Computed values

r2SCAN+rVV10 run on clean W(110), ZrCl4 adsorbed on a full inhibitor layer of butanethiol (bound by BuSH → C4H9* + S* + ½ H2; 2.7 per nm²), less one molecule per cell,, supercell area of 1.48 nm² (remark: not checked against measurements) finished: non-dissociative adsorption energy (negative if bound) = -2.57 eV
r2SCAN+rVV10 run on a-TiO2 with a surface OH coverage of 4.1 per nm², acetic acid adsorbed, supercell area of 1.46 nm² (remark: not checked against measurements; one patch of a glass that a learned potential made) finished: non-dissociative adsorption energy (negative if bound) = -1.35 eV
rev-vdW-DF2//r2SCAN+rVV10 run on bare Mo(110), HCOOH adsorbed, 1.12 nm² cell (remark: this method missed its lab check on desorption) finished: non-dissociative adsorption energy (negative if bound) = -1.69 eV
optB88-vdW//r2SCAN+rVV10 run on amorphous Si3N4 with 4.3 NH2 and 4.3 NH per 100 Å² of surface, bis(tert-butylimido)bis(dimethylamido)molybdenum adsorbed on a full inhibitor layer of acetic acid (bound by AcOH + NH2* → C2H3O2* + NH3; 4.3 per nm²), supercell area of 1.16 nm² (remark: not checked against measurements; crowded by its periodic images; one patch of a glass that a learned potential made; the slab has a lower form) finished: non-dissociative adsorption energy (negative if bound) = -1.27 eV